Simulation summary

* zinc-blende SiGe (space group F-43m), P on Si's site next to interstitial H, an ordered alloy, charge +1, spin 1/2, about C3v symmetry, nucleus: Ge with 4 Si at 2.39 to 2.40 Å, 8.27 Å from the atom with the most spin, mean of 3 alike: HSE06 hybrid DFT (remark: this charge is never the stable one; the isotropic part lacks core polarization) germanium-73 hyperfine tensor eigenvalue closest to zero -5.44 MHz, ⁷³Ge A-tensor principal component (second largest in magnitude) -5.51 MHz, principal ⁷³Ge HFCC of greatest magnitude -6.25 MHz